Compound; Case; Method; Remark; ΔE vs. the undeformed cell [meV/atom]
C40 HfSn2; +1.2% (0001) biaxial strain; GGA-PBEsol; doubtful; 4.530